{"formula": "gaseous TaF5(NHMe2)", "case": "name: (dimethylamine)pentafluorotantalum", "xc": "G0W0@ωB97X-D3(BJ)//ωB97X-D3(BJ)", "remark": "not checked against measurements", "EB of occupied level 19 (numbered from the HOMO, degenerate levels grouped) [eV]": 35.5, "EB of occupied level 20 (numbered from the HOMO, degenerate levels grouped) [eV]": 36.4}
{"formula": "gaseous NbF5(NHMe2)", "case": "name: (dimethylamine)pentafluoroniobium", "xc": "G0W0@ωB97X-D3(BJ)//ωB97X-D3(BJ)", "remark": "not checked against measurements", "EB of occupied level 19 (numbered from the HOMO, degenerate levels grouped) [eV]": 30.0, "EB of occupied level 20 (numbered from the HOMO, degenerate levels grouped) [eV]": 35.2, "EB of occupied level 21 (numbered from the HOMO, degenerate levels grouped) [eV]": 36.1}
{"formula": "gaseous Ru(acac)", "case": "name: (acetylacetonato)ruthenium", "xc": "G0W0@ωB97X-D3(BJ)//ωB97X-D3(BJ)", "remark": "not checked against measurements; a ground state's spin is unsure", "EB of occupied level 19 (numbered from the HOMO, degenerate levels grouped) [eV]": 22.4, "EB of occupied level 20 (numbered from the HOMO, degenerate levels grouped) [eV]": 23.7, "EB of occupied level 21 (numbered from the HOMO, degenerate levels grouped) [eV]": 24.4, "EB of occupied level 22 (numbered from the HOMO, degenerate levels grouped) [eV]": 31.3}
{"formula": "gaseous Mo(NtBu)2(NH2)2", "case": "name: diamidobis(tert-butylimido)molybdenum", "xc": "G0W0@ωB97X-D3(BJ)//ωB97X-D3(BJ)", "remark": "not checked against measurements", "EB of occupied level 19 (numbered from the HOMO, degenerate levels grouped) [eV]": 22.2, "EB of occupied level 20 (numbered from the HOMO, degenerate levels grouped) [eV]": 22.6, "EB of occupied level 21 (numbered from the HOMO, degenerate levels grouped) [eV]": 25.3, "EB of occupied level 22 (numbered from the HOMO, degenerate levels grouped) [eV]": 26.4}
{"formula": "gaseous CoHCl2", "case": "name: dichlorohydridocobalt", "xc": "G0W0@ωB97X-D3(BJ)//ωB97X-D3(BJ)", "remark": "not checked against measurements", "EB of occupied level 19 (numbered from the HOMO, degenerate levels grouped) [eV]": 25.1}
{"formula": "gaseous SiF3(NiPr2)", "case": "name: (diisopropylamino)trifluorosilane", "xc": "G0W0@ωB97X-D3(BJ)//ωB97X-D3(BJ)", "EB of occupied level 19 (numbered from the HOMO, degenerate levels grouped) [eV]": 18.9, "EB of occupied level 20 (numbered from the HOMO, degenerate levels grouped) [eV]": 19.9}